Computed values

Compound & Space group & System & Functional & Result \\
\hline
cubic perovskite BaPbO$_3$ & - & - & DFT-PBEsol & bulk modulus 113 GPa \\
Pt-Al compound PtAl$_2$ & Fm$\bar{3}$m & on the lattice of PtIn2 & DFT-PBE & lowest optical phonon at the zone centre (negative if imaginary) 100.5 cm⁻¹ \\